Calculations on subsurface interstitial H under the Ru/Si-terminated CsCl-type RuSi(110) surface (H in its lowest-energy position at 2.15–4.3 Å depth, 1.4 atoms nm⁻²) with rev-vdW-DF2 yield a frozen-host frequency of the lowest-lying of the three vibrational modes of the hydrogen atom of 699 cm-1, a H local vibrational mode (LVM) frequency, middle of three, host frozen of 1115 cm-1 and a highest of the three H normal-mode frequencies in a rigid host of 1730 cm-1.
Calculations on the TS for H penetration into the Al/Ni-terminated NiAl(110) surface (H at 1.4 at./nm², between its strongest binding sites 0 to 2.15 Å and 2.15 to 4.3 Å under the surface) with rev-vdW-DF2 yield a lower frequency of the two H modes orthogonal to the reaction coordinate in a rigid host of 1460 cm-1 and a H local vibrational mode (LVM) frequency, higher of two normal to the migration path, host frozen of 1529 cm-1.
Calculations on an interstitial H atom in the subsurface layers of the Ni/Si-terminated NiSi(111) slab (axes b < a < c, 1.3 H atoms/nm², most stable site up to 2.15 Å deep) with rev-vdW-DF2 yield a frozen-host frequency of the lowest-lying of the three vibrational modes of the hydrogen atom of 704 cm-1, a H local vibrational mode (LVM) frequency, middle of three, host frozen of 827 cm-1 and a highest of the three H normal-mode frequencies in a rigid host of 1466 cm-1.
With rev-vdW-DF2, we obtain for the TS for inward diffusion of H at Cu(100) (H at 1.7 at./nm², between its strongest binding sites 0 to 2.15 Å and 2.15 to 4.3 Å under the surface) a lower frequency of the two H modes orthogonal to the reaction coordinate in a rigid host of 1332 cm-1 and a H local vibrational mode (LVM) frequency, higher of two normal to the migration path, host frozen of 1455 cm-1.
With rev-vdW-DF2, we obtain for atomic H on the Rh(110) surface (1.6 H atoms/nm², most stable site) a frozen-host frequency of the lowest-lying of the three vibrational modes of the hydrogen atom of 248 cm-1, a H local vibrational mode (LVM) frequency, middle of three, host frozen of 1115 cm-1 and a highest of the three H normal-mode frequencies in a rigid host of 1235 cm-1.
Calculations on H at a subsurface interstitial site of Pt(111) (H coverage 14.8 atoms/nm² (7 per cell), most weakly bound atom at its most stable subsurface site within 2.15 Å of the surface, the rest staying adsorbed) with rev-vdW-DF2 yield a frozen-host frequency of the lowest-lying of the three vibrational modes of the hydrogen atom of 654 cm-1, a H local vibrational mode (LVM) frequency, middle of three, host frozen of 663 cm-1 and a highest of the three H normal-mode frequencies in a rigid host of 894 cm-1.
Calculations on atomic H on the stepped Mo(321) surface (H coverage 14.4 atoms/nm² (8 per cell), most weakly bound adatom at its most stable site, the rest staying adsorbed) with rev-vdW-DF2 yield a frozen-host frequency of the lowest-lying of the three vibrational modes of the hydrogen atom of 570 cm-1, a H local vibrational mode (LVM) frequency, middle of three, host frozen of 875 cm-1 and a highest of the three H normal-mode frequencies in a rigid host of 1270 cm-1.
With rev-vdW-DF2, we obtain for the transition state for diffusion of H into the Si-terminated tetragonal WSi2(112) surface (1.2 H atoms/nm², between its most stable site up to 2.15 Å deep and that 2.15 to 4.3 Å deep) a lower frequency of the two H modes orthogonal to the reaction coordinate in a rigid host of 959 cm-1 and a H local vibrational mode (LVM) frequency, higher of two normal to the migration path, host frozen of 1734 cm-1.
Calculations on the transition state for diffusion of H into the Al/Ir-terminated IrAl(110) surface (the most weakly bound atom of an adsorbed layer of 9.8 H atoms/nm² (5 per cell), with the others left on the surface, between its most stable site up to 2.15 Å deep and that 2.15 to 4.3 Å deep) with rev-vdW-DF2 yield a lower frequency of the two H modes orthogonal to the reaction coordinate in a rigid host of 1489 cm-1 and a H local vibrational mode (LVM) frequency, higher of two normal to the migration path, host frozen of 1626 cm-1.
With rev-vdW-DF2, we obtain for the TS for inward diffusion of H at Ru(0001) (end states: most stable surface site and most stable subsurface site down to 2.15 Å, moving atom: the most weakly adsorbed of 9 H per cell (15.7 nm⁻²), others remain adsorbed) a lower frequency of the two H modes orthogonal to the reaction coordinate in a rigid host of 1591 cm-1 and a H local vibrational mode (LVM) frequency, higher of two normal to the migration path, host frozen of 1593 cm-1.
With r²SCAN, we obtain for an additional H atom in a-Ta₄N₅ (1.72, 1.80 and 2.00 Å from nearby tantalum atoms, at the highest TS of one cell's lowest-barrier percolating path) (remark: a learned potential made the glass; no mode is imaginary here, as the unstable one also moves the host) a H vib. freq. (lowest of 3, fixed host) of 328 cm-1, a vibrational wavenumber of H in the frozen host (intermediate of three modes) of 1644 cm-1 and a highest of the three normal-mode frequencies of hydrogen in a rigid host of 2190 cm-1.
With rev-vdW-DF2, we obtain for the transition state for diffusion of H into the Al-terminated γ-TiAl(110) surface (indices of the four-atom cell, 1.5 H atoms/nm², between its most stable site on the surface and that up to 2.15 Å deep) a lower frequency of the two H modes orthogonal to the reaction coordinate in a rigid host of 1421 cm-1 and a H local vibrational mode (LVM) frequency, higher of two normal to the migration path, host frozen of 1701 cm-1.
Calculations on an additional H atom in a-Ni₅₀Zr₅₀ (most stable site in one supercell, with Zr atoms at 2.05, 2.09, 2.16 and 2.16 Å) with r²SCAN (remark: a learned potential made the glass) yield a H vib. freq. (lowest of 3, fixed host) of 891 cm-1, a vibrational wavenumber of H in the frozen host (intermediate of three modes) of 951 cm-1 and a highest of the three normal-mode frequencies of hydrogen in a rigid host of 1295 cm-1.
Calculations on an interstitial H atom in the subsurface layers of the Al/Sc-terminated Al₃Sc(111) slab (H coverage 10.3 atoms/nm² (9 per cell), most weakly bound atom at its most stable subsurface site within 2.15 Å of the surface, the rest staying adsorbed) with rev-vdW-DF2 yield a frozen-host frequency of the lowest-lying of the three vibrational modes of the hydrogen atom of 917 cm-1, a H local vibrational mode (LVM) frequency, middle of three, host frozen of 962 cm-1 and a highest of the three H normal-mode frequencies in a rigid host of 1526 cm-1.
Calculations on an additional H atom in a-TiN (in one simulation cell, at the energetically most favorable site, 1.85, 1.90 and 1.91 Å from neighboring Ti atoms) with r²SCAN (remark: a learned potential made the glass) yield a H vib. freq. (lowest of 3, fixed host) of 1097 cm-1, a vibrational wavenumber of H in the frozen host (intermediate of three modes) of 1250 cm-1 and a highest of the three normal-mode frequencies of hydrogen in a rigid host of 1491 cm-1.
With rev-vdW-DF2, we obtain for subsurface interstitial H under the Al/Rh-terminated RhAl(110) surface (the most weakly bound atom of an adsorbed layer of 10.6 H atoms/nm² (8 per cell), with the others left on the surface, most stable site up to 2.15 Å deep) a frozen-host frequency of the lowest-lying of the three vibrational modes of the hydrogen atom of 929 cm-1, a H local vibrational mode (LVM) frequency, middle of three, host frozen of 964 cm-1 and a highest of the three H normal-mode frequencies in a rigid host of 1505 cm-1.
Calculations on an adsorbed H atom on Al₃Ta(110) with Al termination (H coverage 10.0 atoms/nm² (7 per cell), most weakly bound adatom at its most stable site, the rest staying adsorbed) with rev-vdW-DF2 yield a frozen-host frequency of the lowest-lying of the three vibrational modes of the hydrogen atom of 564 cm-1, a H local vibrational mode (LVM) frequency, middle of three, host frozen of 867 cm-1 and a highest of the three H normal-mode frequencies in a rigid host of 1142 cm-1.
Calculations on H at a subsurface interstitial site of Nb(110) (H in its lowest-energy position at 2.15–4.3 Å depth, 1.6 atoms nm⁻²) with rev-vdW-DF2 yield a frozen-host frequency of the lowest-lying of the three vibrational modes of the hydrogen atom of 999 cm-1, a H local vibrational mode (LVM) frequency, middle of three, host frozen of 1410 cm-1 and a highest of the three H normal-mode frequencies in a rigid host of 1418 cm-1.
Calculations on an additional H atom in a-Ta₂N (in one simulation cell, at the energetically most favorable site, 1.96, 1.97 and 2.02 Å from neighboring Ta atoms) with r²SCAN (remark: a learned potential made the glass) yield a H vib. freq. (lowest of 3, fixed host) of 898 cm-1, a vibrational wavenumber of H in the frozen host (intermediate of three modes) of 1253 cm-1 and a highest of the three normal-mode frequencies of hydrogen in a rigid host of 1438 cm-1.
With rev-vdW-DF2, we obtain for H at a subsurface interstitial site of Al(111) (H in its lowest-energy position at 2.15–4.3 Å depth, 2.0 atoms nm⁻²) a frozen-host frequency of the lowest-lying of the three vibrational modes of the hydrogen atom of 860 cm-1, a H local vibrational mode (LVM) frequency, middle of three, host frozen of 865 cm-1 and a highest of the three H normal-mode frequencies in a rigid host of 903 cm-1.
With rev-vdW-DF2, we obtain for H at a subsurface interstitial site of Pd(111) (H in its lowest-energy position at 2.15–4.3 Å depth, 1.7 atoms nm⁻²) a frozen-host frequency of the lowest-lying of the three vibrational modes of the hydrogen atom of 348 cm-1, a H local vibrational mode (LVM) frequency, middle of three, host frozen of 361 cm-1 and a highest of the three H normal-mode frequencies in a rigid host of 389 cm-1.
Calculations on an additional H atom in a-Ti₃₇Al₂₇C₃₆ (most stable site in one supercell, with Ti atoms at 1.92, 1.94, 1.98 and 2.42 Å) with r²SCAN (remark: a learned potential made the glass) yield a H vib. freq. (lowest of 3, fixed host) of 843 cm-1, a vibrational wavenumber of H in the frozen host (intermediate of three modes) of 1036 cm-1 and a highest of the three normal-mode frequencies of hydrogen in a rigid host of 1269 cm-1.
With rev-vdW-DF2, we obtain for subsurface H_i in NiSi₂(111) (Si termination) (H coverage 9.8 atoms/nm² (5 per cell), most weakly bound atom at its most stable subsurface site within 2.58 Å of the surface, the rest staying adsorbed) a frozen-host frequency of the lowest-lying of the three vibrational modes of the hydrogen atom of 512 cm-1, a H local vibrational mode (LVM) frequency, middle of three, host frozen of 886 cm-1 and a highest of the three H normal-mode frequencies in a rigid host of 1196 cm-1.
Calculations on subsurface interstitial H under the ferromagnetic Ni(111) surface (2.1 H/nm², most stable site at depth ≤ 2.15 Å) with rev-vdW-DF2 yield a frozen-host frequency of the lowest-lying of the three vibrational modes of the hydrogen atom of 706 cm-1, a H local vibrational mode (LVM) frequency, middle of three, host frozen of 853 cm-1 and a highest of the three H normal-mode frequencies in a rigid host of 855 cm-1.